First-principles data

r²SCAN+rVV10 predicts that Ir(111) on ScB2(10−11) (aluminium diboride structure) has an interface distance d_int of 1.79 Å.
r²SCAN+rVV10 predicts that the Ru(0001)/PdSi(011) (MnP structure) interface has an interface distance d_int of 1.76 Å.